Simulation summary

Au2Cu3 (R-3m), (0001) surface, 14.3 Å film | hybrid DFT (HSE06) (remark: doubtful: it includes the strain energy of another functional's geometry) | E_surf: 1.17 J/m² [experiment: Cu0.6Au0.4 (alloy): mean surface energy = 0.93 J/m² (1123 K)]
V6PtIn (Pm-3) | DFT-LDA | density of states within about 0.4 eV of the Fermi energy: 1.274 states/eV per atom